Simulation summary

Calculations on N on O's site next to interstitial F in α-quartz SiO2 in P3221 (charge 0, atom: F with 1 N at 1.45 Å, part of the defect) with r²SCAN yield a Bader charge of F (ground state) of -0.40 e.

With r²SCAN on r²SCAN+rVV10 geometries, we obtain for an F atom (bonded to Al of the surface) of reacted MoF6 (split into F5MoO (with O from the slab, with no bond to the surface) and F (on Al)) on amorphous Al2O3 surface at a coverage of 7.2 OH per nm² (coverage 0.90 per nm²) (remark: one small patch, and a learned potential made the glass; the surface is metastable, as it has a lower form; includes a rearrangement of the slab; other products may be lower) a Bader charge of F (ground state) of -0.86 e, a Bader charge of F (with the core hole, counting its charge) of 0.00 e and an adsorbate's gain of Bader electrons with the core hole (which overstates the charge transfer) of 0.12.